First-principles data

ScAl$_{2}$N$_{3}$ (space group Pmn2$_{1}$, no. 31); DFT-r2SCAN; hydrostatic piezoelectric coefficient: 6.7 pC/N; least principal strain coefficient in a field along the polar axis: -6.7 pC/N; largest piezoelectric shear coefficient: 19.9 pC/N; largest coupling of a shear thickness vibration: 19.3 %